0.25 ML O(fcc)/Ir(111)-(2×2), O atom (in Cl3MoO; bonded to Mo, and to Ir of the surface) of reacted MoOCl4 (split into Cl3MoO (on Ir and O) and Cl (on Ir)), at a coverage of 0.98/nm² / r²SCAN+rVV10 (remark: other products may be lower) / d(O–Mo): 1.76 Å / O–Ir(surf) bond length: 2.06 Å / Δz above the uppermost heavy atom of the adsorbate-free surface: 0.8 Å
Y2O3(111) (bixbyite, clean surface), O atom (bonded to Mo, and to Y of the surface) of intact adsorbed MoO2Cl2, at a coverage of 0.52/nm² / r²SCAN+rVV10 (remark: partly dissociated, with a bond stretched by over 18%; at best metastable, as a reacted form is lower) / d(O–Mo): 1.74 Å / O–Y(surf) bond length: 2.38 Å / Δz above the uppermost heavy atom of the adsorbate-free surface: 1.2 Å